{"compound": "amorphous indium zinc oxide with an atomic In:Zn ratio of 1:3", "system": "O atom (neighbours Zn at 1.94 Å (which has 4 O), Zn at 1.99 Å (4 O), Zn at 2.06 Å (4 O), Zn at 2.07 Å (4 O); 3.94 Å from the defect) at an O vacancy (charge 0; the missing O was bonded to 4 Zn; nearest metals Zn at 1.2 Å, Zn at 1.5 Å, Zn at 2.6 Å, Zn at 3.0 Å and Zn at 3.0 Å)", "method": "HSE06 on r²SCAN geometries", "remark": "such values missed their lab check; a learned potential made the glass; it may ionize in a larger cell; includes a lasting rearrangement of the glass", "¹⁷O NMR quadrupolar coupling parameter C_Q [MHz]": 2.98, "η (EFG)": 0.68}
{"compound": "alpha-Al2O3", "system": "Al-site Cr (CrAl), charge -1, spin 2, about C1 symmetry, nucleus: Al with 6 O at 1.85 to 1.99 Å, 3.47 Å from the atom with the most spin", "method": "HSE06 hybrid DFT", "remark": "the isotropic part lacks core polarization", "smallest-magnitude principal value of the ²⁷Al hyperfine tensor [MHz]": 2.11, "principal ²⁷Al hyperfine coupling of second-largest magnitude [MHz]": 2.22, "largest-magnitude principal value of the ²⁷Al hyperfine tensor [MHz]": 3.87}
{"compound": "added hydrogen atom in amorphous Ti42C17N41", "system": "mean over cells, at the most stable site", "method": "r2SCAN meta-GGA", "remark": "a learned potential made the glass", "distance from H to the nearest host atom [Å]": 1.07, "CN of H": 1.3}
{"compound": "bond-breaking step MoOCl4* → MoOCl3* + Cl* on chlorine-precovered molybdenum (321), 7.2 Cl nm⁻²", "system": "1.11 nm² cell", "method": "harmonic transition-state theory on optB88-vdW//rev-vdW-DF2", "remark": "the same calculation in rev-vdW-DF2 missed its lab check on clean surfaces' barriers; the saddle has no imaginary mode on a rigid slab; the layer rearranges into a higher form than its reference, and a lower one may exist; any barrier to entering the layer is left out; may be too fast, as any rise to the separated fragments isn't counted", "log10 of the probability of reaction per impinging gas molecule at 300 °C, provided the layer does not block it": 0.0}
{"compound": "oxidation of the Si–Ge bond in Si(OH)3-GeH3 (a cluster model of SiGe) by aqueous H2O2 in the presence of F⁻", "system": "3 further explicit waters, etchant at 1 mol/L, its parts already together, multistep oxidation", "method": "ωB97M-V/C-PCM//B3LYP-D4", "remark": "this method missed its lab check", "relative Gibbs energy of the post-reaction complex (25 °C, separated reactants as zero) [kJ mol⁻¹]": -472.5}
{"compound": "B-Nb2O5", "space_group": "C2/c, No. 15", "system": "Nb-site Sr (SrNb)", "method": "r²SCAN with HSE06 band edges", "remark": "a further charge may be stable", "highest stable charge q [e]": 3, "lowest stable defect charge state [e]": -3}
{"compound": "an SnS-type monolayer of SiS", "system": "in a form with no polar shift, on the polar form's lattice", "method": "DFT (PBEsol)", "remark": "not checked against measurements; the gap closes away from the polar form, so it's sensitive to the k-mesh; the gap closes, so it's sensitive to the k-mesh", "ΔE vs. the polar structure [meV per 4-atom cell]": 950.37}
{"compound": "interfacial Nb in the Cu(111)/Ta-TaN(0001) coincidence interface (Ta-terminated TaN, WC structure type)", "system": "one solute atom per 0.66 nm², matched at 4:3 surface cells, rotated by 30°, TaN strained by -0.6% and -0.6%", "method": "RPBE", "remark": "not checked against measurements; an idealized interface, with no sites tried inside the TaN", "E_seg,min (from a bulk Cu substitutional site, negative if bound) [eV]": -0.80}